Within r²SCAN, the Sc$_{2}$ZnO (10$\bar{1}$1) surface in R$\bar{3}$m is found to have a workfunction of 3.5 eV.